Computed values

Within HSE06, arsenic replacing germanium (As_Ge) in rutile GeO2 (P42/mnm, #136) (charge 0, spin 1/2, about D2h symmetry, nucleus: Ge with 6 O at 1.87 to 1.92 Å, 2.9 Å from the atom with the most spin, mean of 2 alike) (remark: this charge is never the stable one; the isotropic part lacks core polarization) is found to have a ⁷³Ge Fermi contact hyperfine interaction of -18.7 MHz and a ⁷³Ge dipolar hyperfine constant T (A∥ = a_iso + 2T) of 0.03 MHz. The phosphorus-oxygen pair (P_Ge–O_i) in zinc blende GeSi (an ordered alloy, charge 0, spin 1/2, about Cs symmetry, nucleus: Ge with 4 Si at 2.40 to 2.41 Å, 7.86 Å from the atom with the most spin, mean of 4 alike) was studied in DD-PBE0 on HSE06 geometries (remark: this charge is never the stable one; probably depends on the cell's size; sensitive to the k-mesh; rough, as it's sensitive to the k-mesh; the isotropic part lacks core polarization), where its ⁷³Ge Fermi contact hyperfine interaction equals -13.0 MHz and its ⁷³Ge dipolar hyperfine constant T (A∥ = a_iso + 2T) equals -0.21 MHz. Within DD-PBE0 on HSE06 geometries, germanium replacing phosphorus (Ge_P) in GaP (charge 0, spin 1/2, about C1 symmetry, nucleus: Ge with 4 Ga at 2.38 to 2.52 Å, part of the defect and with the most spin) (remark: sensitive to the k-mesh; the isotropic part lacks core polarization) is found to have a ⁷³Ge Fermi contact hyperfine interaction of 5.87 MHz and a ⁷³Ge dipolar hyperfine constant T (A∥ = a_iso + 2T) of -13.1 MHz. Within HSE06, cadmium on a lattice site (Cd_Ge) in Ge (at the measured lattice, charge -1, spin 1/2, about Cs symmetry, nucleus: Ge with 3 Ge at 2.42 to 2.43 Å and 1 Cd at 2.58 Å, with the most spin) (remark: probably depends on the cell's size; sensitive to the k-mesh; the isotropic part lacks core polarization) is found to have a ⁷³Ge Fermi contact hyperfine interaction of -30.5 MHz and a ⁷³Ge dipolar hyperfine constant T (A∥ = a_iso + 2T) of -12.2 MHz. Within PBEsol on HSE06 geometries, Ge on In's site next to Mg on In's site in bixbyite In2O3 (Ia-3) (charge +1, spin 1/2, on the In site with 6 O at a mean 2.18 Å and the In site with 6 O at a mean 2.19 Å, about C1 symmetry, nucleus: Ge with 6 O at 1.91 to 1.98 Å, part of the defect, 5.12 Å from the atom with the most spin) (remark: a lower, rearranged state exists; the isotropic part lacks core polarization) is found to have a ⁷³Ge Fermi contact hyperfine interaction of 0.35 MHz and a ⁷³Ge dipolar hyperfine constant T (A∥ = a_iso + 2T) of -0.02 MHz.